Computed values

- CuTiF6 (space group P-1): r2SCAN and HSE06 ε_∞ 2.48, ε_ion 5.37, refractive index 1.58, optical birefringence 0.036, reflectivity below the band gap 0.050, optical polarizability 7.99 Å³ per formula unit
- K3NpO4(OH)2·2H2O (space group P2_1/c): DFT-HSE06 ε_∞ 2.58, refractive index 1.61, optical birefringence 0.057, reflectivity below the band gap 0.054, optical polarizability 18.0 Å³ per formula unit
- Sn2S3O12 (space group P-1): DFT-r2SCAN ε_∞ 2.95, refractive index 1.72, optical birefringence 0.060, reflectivity below the band gap 0.070, optical polarizability 21.9 Å³ per formula unit, largest ω_LO among the polar modes 1347 cm-1
- carbon (C) (space group Fd-3m): DFT-r2SCAN ε_∞ 5.78, ε_ion 0.00, refractive index 2.40, optical birefringence 0.000, reflectivity below the band gap 0.170, optical polarizability 0.83 Å³ per formula unit; vs experiment: electronic permittivity 5.7 (diamond, from n squared), refractive index 2.42 (diamond, at 514.5 nm); C (graphite, P63/mmc): size of the birefringence 0.5 (single crystal)
- MgGa2SiN4 (space group I-42m): DFT-HSE06 ε_∞ 4.61, refractive index 2.15, optical birefringence 0.015, reflectivity below the band gap 0.133, optical polarizability 11.4 Å³ per formula unit
- ZnDyCsSe3 (space group Cmcm): DFT-HSE06 ε_∞ 4.94, refractive index 2.22, optical birefringence 0.287, reflectivity below the band gap 0.144, optical polarizability 24.0 Å³ per formula unit
- WLa2O6 (space group P2_12_12_1): DFT-r2SCAN ε_∞ 4.41, ε_ion 17.4, refractive index 2.10, optical birefringence 0.033, reflectivity below the band gap 0.126, optical polarizability 17.0 Å³ per formula unit
- Ni4BaO8 (space group R-3m): DFT-HSE06 ε_∞ 5.71, refractive index 2.39, optical birefringence 0.963, reflectivity below the band gap 0.168, optical polarizability 25.9 Å³ per formula unit
- Zn3PrP3 (space group P6_3/mmc): DFT-r2SCAN (remark: has imaginary modes) ε_∞ 12.9, refractive index 3.59, optical birefringence 0.077, reflectivity below the band gap 0.318, optical polarizability 27.0 Å³ per formula unit, largest ω_LO among the polar modes 351 cm-1
- CaP2S6 (space group C2/c): DFT-HSE06 ε_∞ 4.76, refractive index 2.18, optical birefringence 0.152, reflectivity below the band gap 0.138, optical polarizability 28.5 Å³ per formula unit
- alpha-lithium amide (space group I-4): DFT-HSE06 ε_∞ 2.53, refractive index 1.59, optical birefringence 0.010, reflectivity below the band gap 0.052, optical polarizability 2.53 Å³ per formula unit
- In2S3 (space group Imm2): r2SCAN and r2SCAN+rVV10 ε_∞ 5.61, ε_ion 6.19, refractive index 2.37, optical birefringence 0.053, reflectivity below the band gap 0.165, optical polarizability 18.7 Å³ per formula unit; vs experiment: In2S3 (I41/amd): electronic permittivity 6.5; In2S3 (γ, P-3m1): refractive index 3.06 (300 K, As-doped)